optB88-vdW predicts that LiSnBi (F-43m) has a lowest ω_opt(Γ) (< 0 if imaginary) of 95.08 cm^-1.
GFN1-xTB (tight binding) gives indium(III) phosphide (under biaxial strain of -1.2% in the (001) plane) a lowest ω_opt(Γ) (< 0 if imaginary) of 337.3 cm^-1.
GGA-PBE predicts that ZnAl (R-3m) (ε_biax = +3% in the (0001) plane, all other strains zero) has a lowest ω_opt(Γ) (< 0 if imaginary) of 109.4 cm^-1.
GGA-PBEsol gives In2GaP3 (I-4m2) (under biaxial strain of -2% in the (110) plane) a lowest ω_opt(Γ) (< 0 if imaginary) of 59.87 cm^-1.
rigid-ion Morse (force field) predicts that Mg2GeSiO6 (R3) has a lowest ω_opt(Γ) (< 0 if imaginary) of 200.3 cm^-1.
BLYP predicts that ordered Mg0.5Zn0.5Te (R3m) has a lowest ω_opt(Γ) (< 0 if imaginary) of 49.32 cm^-1.
GGA-PBE predicts that NiW (R-3m) has a lowest ω_opt(Γ) (< 0 if imaginary) of 113.8 cm^-1.
rVV10 gives SnZnSeTe (R3m) a lowest ω_opt(Γ) (< 0 if imaginary) of 30.70 cm^-1.
rVV10 gives GaSb (I4mm) (at 1.5 GPa) a lowest ω_opt(Γ) (< 0 if imaginary) of 131.7 cm^-1.
Stillinger-Weber (force field) predicts that Hg3Zn3SSe5 (P3m1) has a lowest ω_opt(Γ) (< 0 if imaginary) of 26.74 cm^-1.
GGA-PBEsol gives WSiGe (P3212) (+0.75% uniaxial strain along [0001]) a lowest ω_opt(Γ) (< 0 if imaginary) of 128.3 cm^-1.
MACE-MPA-0 (machine-learned potential) predicts that YScN2 (P4/mmm) has a lowest ω_opt(Γ) (< 0 if imaginary) of -81.66 cm^-1.
vdW-DF-cx predicts that Sc2AlN3 (I-4m2) has a lowest ω_opt(Γ) (< 0 if imaginary) of 172.4 cm^-1.
GGA-PBEsol gives half-Heusler TaFeSb (ε_biax = +1% in the (001) plane, all other strains zero) a lowest ω_opt(Γ) (< 0 if imaginary) of 174.4 cm^-1, a mean high-frequency relative permittivity of 21.30 and a static refractive index n(0) averaged over directions of 4.615.
GGA-PBE gives La7Co3 (P6_3mc) a lowest ω_opt(Γ) (< 0 if imaginary) of 24.47 cm^-1.
MACE-MPA-0 (machine-learned potential) predicts that Al2PAs (P3m1) (+1% biaxial strain in the (0001) plane) has a lowest ω_opt(Γ) (< 0 if imaginary) of 96.68 cm^-1.
GGA-PBEsol gives Cd3SSeTe (P3m1) (+1.5% biaxial strain in the (0001) plane) a lowest ω_opt(Γ) (< 0 if imaginary) of 28.43 cm^-1.
GGA-PBE predicts that lithium hydride (Fm-3m) (+3% strain along the [110] axis, no transverse cell relaxation) has a lowest ω_opt(Γ) (< 0 if imaginary) of 529.0 cm^-1.
r²SCAN gives thorutite (thorium titanate) (+3% strain along the [001] axis, no transverse cell relaxation) a lowest ω_opt(Γ) (< 0 if imaginary) of 108.3 cm^-1.
GGA-PBEsol gives Ac2ZnSn (Fm-3m) (+0.5% biaxial strain in the (001) plane) a lowest ω_opt(Γ) (< 0 if imaginary) of 83.87 cm^-1.
PET-OMat-S (machine-learned potential) predicts that rock-salt PbSe (Fm-3m) (-0.8% biaxial strain in the (001) plane) has a lowest ω_opt(Γ) (< 0 if imaginary) of 25.41 cm^-1.
PET-OMAD-S (machine-learned potential) gives LiMg2Pt (Fm-3m) (under biaxial strain of -1% in the (001) plane) a lowest ω_opt(Γ) (< 0 if imaginary) of 160.6 cm^-1.
GFN1-xTB (tight binding) predicts that ordered Si0.5Ge0.5 (R-3m) has a lowest ω_opt(Γ) (< 0 if imaginary) of 64.61 cm^-1.
GGA-PBE gives ordered K0.5Na0.5F (R-3m) a lowest ω_opt(Γ) (< 0 if imaginary) of 124.3 cm^-1, a mean high-frequency relative permittivity of 1.937, a static refractive index n(0) averaged over directions of 1.392 and a double refraction (n_e − n_o) of 0.003.